Simulation summary

## monoclinic ZrO2, (Al_Zr–H_i) defect complex, charge +1, spin 1/2, about C1 symmetry, nucleus: Zr with 7 O at 2.02 to 2.33 Å, 2.14 Å from the atom with the most spin
HSE06 results
remark: a lower, rearranged state exists
quadrupole coupling eQVzz/h of ⁹¹Zr: -27.5 MHz
field-gradient asymmetry η: 0.16
net spin on the atom (in its Voronoi cell): -0.016 electrons
net s spin on the atom (in its PAW sphere): -0.003 electrons
net p spin on the atom (in its PAW sphere): -0.001 electrons
net d spin on the atom (in its PAW sphere): -0.012 electrons

## HfZrO4 (Pc), (C_O–Si_Hf) defect complex, polar orthorhombic phase, Hf and Zr in alternate (001) planes, charge +1, spin 1/2, on the O site with 2 Hf and 1 Zr at a mean 2.11 Å, about C1 symmetry, nucleus: Zr with 7 O at 2.09 to 2.26 Å, 3.12 Å from the atom with the most spin
PBEsol on HSE06 geometries results
quadrupole coupling eQVzz/h of ⁹¹Zr: -38.9 MHz
net spin on the atom (in its Voronoi cell): 0.013 electrons